DFT results

HfC (space group Fm-3m), In migration by the vacancy mechanism, on Hf's site, paired with a vacancy of Hf
functional: PBEsol on r2SCAN geometries
remark: the same calculation in r2SCAN missed its lab check; a lower resting form isn't counted; a lower path may be missing
diffusion activation energy at constant vacancy concentration: 3.02 eV

zirconium disilicide (ZrSi2) (space group Cmcm, #63), vacancy-assisted Li migration, on Si's site, paired with a vacancy of Si, axes c < a < b
functional: optB86b-vdW on r2SCAN geometries
remark: the same calculation in r2SCAN missed its lab check
diffusion activation energy at constant vacancy concentration: 1.24 eV

niobium disilicide (NbSi2) (space group P6222, #180), vacancy-assisted Ag migration, on Si's site, paired with a vacancy of Si
functional: optB86b-vdW on r2SCAN geometries
remark: the same calculation in r2SCAN missed its lab check
diffusion activation energy at constant vacancy concentration: 0.68 eV

Ti3SiC2 (space group P63/mmc), Sb migration by the vacancy mechanism, on Si's site, paired with a vacancy of Si
functional: r2SCAN meta-GGA
remark: this method missed its lab check
diffusion activation energy at constant vacancy concentration: 0.61 eV